Calculated properties

r2SCAN gives Fe₆IrSi [P4/mmm] a color coordinate difference a* − b* of -3.6.
r2SCAN predicts that perovskite GdVO₃ has a net spin moment of 1.00 μB/atom.
r2SCAN predicts that BaHg2Bi [Fm-3m] has a mass density of 9.90 g/cm3, a cohesive energy per atom of 1.87 eV/atom and a D(EF) of 0.65 per eV per atom.
HSE06 predicts that LiGdTe2 [R-3m] has a calculated minimum vertical gap between the valence and conduction bands of 2.48 eV.
vdW-DF-cx predicts that NaLiTe [Pnma] has a net spin moment of 0.00 μB/atom.
r2SCAN gives LiSrVF6 [P-31c] a calculated energy band gap of 1.13 eV.
r²SCAN+rVV10 predicts that Au₂InGa₂ [P3̄m1] has a rigidity modulus of 9 GPa and an elastic modulus (E) of 27 GPa.
r2SCAN gives CuIn₂PS₂ [I4̄m2] a r2SCAN λep at a hole doping of 0.1 h⁺/atom of 0.16, a logarithmic average phonon frequency ω_log at 0.1 holes per atom in r2SCAN of 12.4 meV, an anisotropic Tc at a doping of 0.1 holes per atom (r2SCAN) of 0.0 K and a SC transition temperature (r2SCAN, hole-doped, 0.1 h⁺/atom) of 0.0 K.
r2SCAN predicts that Y₅N [R3̄m] has a mass density of 4.67 g/cm3, an E_hull (compound itself excluded from the hull) of 69 meV per atom, a cohesive energy per atom of 4.82 eV/atom and a D(EF) of 0.70 per eV per atom.
r²SCAN, for the best-conducting or the mean polarisation predicts that Fe2TiAl [Fm-3m] (remark: above a zero of ε1 at 0.47 eV that is too damped to count) has a lowest plasmon energy for the most conductive or the average polarisation of 17.26 eV.
r²SCAN+rVV10 predicts that the (010) face of AgGaTeSe [Cc] has a specific surface energy of 0.41 J/m2.
In experiments on SiSe2 (phase not stated), the band gap is 2.4 eV. HSE06 gives SiSe₂ (silicon diselenide) [I4̄2d] a calculated energy band gap of 3.40 eV.
r2SCAN predicts that the (112̄0) face of HfZnGa [P6̄m2] has a work function Φ of 4.59 eV.
r²SCAN+rVV10 gives the (-111) surface of HgC4F6 [P-1] a specific surface energy of 0.16 J/m2.
strained cells' levels (r²SCAN, without spin-orbit coupling) predicts that PtSnTe [P213] has a conduction-band deformation potential of 2.9 eV.
r2SCAN gives the (101) face of Mn₅B₆ [Cmmm] a specific surface energy of 2.40 J/m2.